Compound & System & Functional & Remark & Common logarithm of the defect's effective diffusion coefficient in cm² s⁻¹, 100 °C, E$_{F}$ = E$_{C}$, trapping at charge -1 included & Common logarithm of the defect's effective diffusion coefficient in cm² s⁻¹, 200 °C, E$_{F}$ = E$_{C}$, trapping at charge -1 included & Common logarithm of the defect's effective diffusion coefficient in cm² s⁻¹, 300 °C, E$_{F}$ = E$_{C}$, trapping at charge -1 included & Common logarithm of the defect's effective diffusion coefficient in cm² s⁻¹, 400 °C, E$_{F}$ = E$_{C}$, trapping at charge -1 included \\
\hline
H interstitial in low-density amorphous InGaZnO$_{4}$ (4.75 g/cm³) & structure 6, 168 atoms per cell & r2SCAN + transition-state theory & a learned potential made the glass; the activation energy is too high, to judge by measurements & -20.8 & -16.8 & -14.1 & -12.2 \\